SrMgZnN2 [P3m1, No. 156] was studied in HSE06, where its calculated least direct gap equals 2.11 eV.
Hf2Ga [I4/mcm, No. 140] was studied in r²SCAN, where its bulk modulus equals 125 GPa.
ZnBeGe2N4 [Pm, No. 6] was studied in r²SCANh, where its net magnetic moment equals 0.00 μB/atom.
LaFeReO6 [R3, No. 146] was studied in the learned potential PET-OMATPES, at its own relaxed structure and not DFT's, where its volume in a learned potential, at its own relaxed structure equals 12.51 Å³ per atom, its formation energy in a learned potential, at its own relaxed structures equals -2.220 eV per atom and its energy above rivals in a learned potential, at its own relaxed structures equals 32 meV per atom.